DFT results

r2SCAN+rVV10 gives NH2 adsorbed on Ge(100)-(2×1) with one SH and one H per dimer, all SH on the same side of the row (molecular adsorption, coverage 0.78 nm⁻²) (remark: at best metastable, as a reacted form is lower in r2SCAN+rVV10; a bond of the surface opens) a shortest bond from adsorbate N to surface Ge of 1.88 Å, a shortest hydrogen bond (S-H···N, from the surface's H to the acceptor) of 1.92 Å and a largest change in N-H bond length on adsorption of -0.010 Å.